{"compound": "bromine-passivated Si(100)-2×1 surface with one bromine atom on each dimer atom", "system": "etch step (*Si)2SiBr2 + HCl(g) → (*Si)SiBr2Cl + *SiH (HCl breaking the Si-Si back bond; once the site has reacted with 1 Br2), supercell cross-section 1.18 nm²", "method": "r2SCAN+rVV10", "remark": "includes the strain of a crowded layer; one ligand starts as a bridge to another atom", "Si-Cl distance at the transition state (a bond that the reaction forms) [Å]": 3.09, "Si-H distance at the transition state (a bond that the reaction forms) [Å]": 1.91, "Cl-H distance at the transition state (a bond that the reaction breaks) [Å]": 1.74, "Si-Si distance at the transition state (a bond that the reaction breaks) [Å]": 2.68, "lower bound on the transition state's imaginary frequency [cm-1]": 829}